With DFT (PBEsol), we obtain for UCuGe in P-6m2, hexagonal a lattice parameter a of 4.086 angstrom, a cell length c of 3.804 angstrom, a volumetric mass density of 11.30 g/cm^3, an avg. NN distance rNN of 2.583 angstrom and a minimum atomic pair distance r_min of 2.359 angstrom.
With DFT (r2SCAN), we obtain for InSnBi in I4mm, tetragonal a lattice parameter a of 3.674 angstrom, a cell length c of 12.70 angstrom, a volumetric mass density of 8.575 g/cm^3, an avg. NN distance rNN of 3.308 angstrom and a minimum atomic pair distance r_min of 3.298 angstrom.